Simulation summary

With TASK, we obtain for a stack of SiO2 on 4H-SiC(11-20) (interface number 1) (remark: one small model of the interface; the same calculation in HSE06 missed its lab check) a valence band offset (VBM of 4H-SiC less that of amorphous SiO2) of 2.23 eV and a conduction band offset (CBM of amorphous SiO2 less that of 4H-SiC) of 3.31 eV.
With r2SCAN+rVV10, we obtain for pseudomorphic Zn/Hf(0001) (1 ML film) (remark: the slab's magnetism may be an artefact) a work function of 3.95 eV, a shortest distance from the first layer to substrate Hf of 2.85 Å and a magnitude of the top layer's Hirshfeld spin moment per atom of 0.19 μB.